We ran DFT (PBE) on ordered Pt$_{5}$TlAs$_{0.5}$P$_{0.5}$ (Pmmm) (remark: doubtful: it includes the strain energy of another functional's geometry) and found that its E$_{form}$ is -0.11 eV atom⁻¹. When the (010) surface of NiCuAl2 (Cm) (4.4 Å film) is calculated with BLYP (remark: doubtful), the average DOS within approximately ±0.2 eV of the Fermi level is 0.482 states/eV per atom. When antifluorite Mg2Ge (Fm-3m) is calculated with rSCAN, the V/N is 21.5 A^3/atom. We ran DFT (PBEsol) on In substituting for Ge in CdGe2I6 (P-3m1) (1 in 8) (remark: doubtful: the moment doesn't fit the electron count, so bands are partly filled on this k-mesh) and found that its total spin magnetic moment of the cell is 0.553 μ_B and its largest single-site spin moment (m$_{max}$) is 0.114 μ_B. We ran DFT-LDA on the (11-20) surface of InAl2P2As (P3m1) (8.0 Å film) and found that its ionization potential is 5.59 eV. When the (001) surface of SnF2 (P41212) (19.3 Å film) is calculated with PBE0@PBE, the calculated energy gap is 5.01 eV. We ran DFT (PBE) on a (010) slab of ordered Sn$_{0.5}$Si$_{0.5}$O$_{2}$ (Cmmm) (thickness t = 9.7 Å) and found that its ionization potential is 6.79 eV. We ran PBE+D3(BJ) on a sheet of Zn2PBr (R3m) (2 layers) (remark: doubtful) and found that its electron affinity χ is 4.02 eV. When a (110) slab of elpasolite Rb$_{2}$NaCoF$_{6}$ (thickness t = 6.1 Å) is calculated with r2SCAN meta-GGA, the largest single-site spin moment (m$_{max}$) is 3.219 μ_B. We ran SevenNet-0 (machine-learned potential) on rock-salt SnP and found that its V/N is 21.8 A^3/atom. We ran DFT (PBE) on a (10-10) slab of CrMnTe$_{2}$ (P-3m1) (thickness t = 14.2 Å) and found that its vacuum work function is 4.43 eV. We ran PBE0@PBE on a neutral native O interstitial in ordered Sn$_{0.5}$Ge$_{0.25}$Si$_{0.25}$O$_{2}$ (Cmm2) (24 atoms per supercell) and found that its calculated maximum gap around the Fermi energy is 4.335 eV and its calculated HOMO-LUMO energy gap ΔE$_{HL}$ is 4.335 eV. We ran DFT (PBE) on Bi replacing Sn in rock-salt SnSe (Fm-3m) (1 out of 16) and found that its length of lattice vector a is 6.062 Å, its mean dopant–neighbour distance over the 6 closest atoms is 3.019 Å and its atomic volume change ΔΩ/Ω$_{0}$ is 1.423 %. When NdB4C2 (P4/mmm) is calculated with DFT-LDA, the largest single-site spin moment (m$_{max}$) is 3.101 μ_B. When a (010) slab of RuRhCoAl$_{3}$ (Amm2) (thickness t = 4.1 Å) is calculated with r2SCAN meta-GGA, the vacuum work function is 4.79 eV. We ran DFT (PBE) on rock-salt ScN and found that its average DOS within approximately ±0.2 eV of the Fermi level is 0.023 states/eV per atom. When a neutral C vacancy defect (site 5 of 5) in MoSi$_{4}$C$_{5}$ (P3m1) (40 atoms per supercell) is calculated with r2SCAN meta-GGA, the average outward movement of the atoms coordinating the defect site is -0.150 Å and the maximum change in position of a host atom is 0.209 Å. We ran r2SCAN meta-GGA on Ag$_{2}$Cr$_{3}$SeS$_{5}$Te (P3) and found that its net magnetic moment μ is 0.17 μB/atom. We ran SevenNet-0 (machine-learned potential) on Ga$_{4}$Al$_{2}$P$_{5}$As (Cm) and found that its compression modulus is 74 GPa. When Mg2Sc (P63/mmc) is calculated with r2SCAN meta-GGA, the average DOS within approximately ±0.4 eV of the Fermi level is 0.977 states/eV per atom. When ordered Hf$_{0.5}$Zr$_{0.5}$O$_{2}$ (I4$_{1}$/a) is calculated with DFT (PBE), the calculated energy gap is 4.28 eV. When a (001) slab of WMo$_{2}$ (I4/mmm) (thickness t = 14.1 Å) is calculated with EAM (force field), the E$_{surf}$ is 2.36 J/m². We ran PET-OMat-S (machine-learned potential) on Ta2NbB2 (P4/mbm) and found that its modulus of rigidity (Hill average) is 157.9 GPa, its modulus of elasticity (Hill average) is 391.8 GPa, its C11 is 486.7 GPa, its C12 is 121.2 GPa, its C13 is 155.5 GPa and its C33 is 430.2 GPa. We ran PET-OMat-S (machine-learned potential) on CdSiCTe (R3m) and found that its compression modulus is 44 GPa.